DFT results

Within diffusion Monte Carlo on cohesion (with LDA's fixed nodes), Mg$_2$Te$_3$O$_8$ (C2/c, no. 15) is found to have a cohesive energy by diffusion Monte Carlo of 4.02 eV per atom. Within diffusion Monte Carlo on cohesion (with LDA's fixed nodes), AlSiS (R-3m) is found to have a cohesive energy by diffusion Monte Carlo of 4.413 eV per atom. lithium magnesium nitride (Pnma, no. 62) was studied in diffusion Monte Carlo on cohesion (with LDA's fixed nodes), where its cohesive energy by diffusion Monte Carlo equals 3.418 eV per atom. caesium hypophosphite (Pnma, no. 62) was studied in diffusion Monte Carlo on cohesion (with LDA's fixed nodes), where its cohesive energy by diffusion Monte Carlo equals 3.83 eV per atom.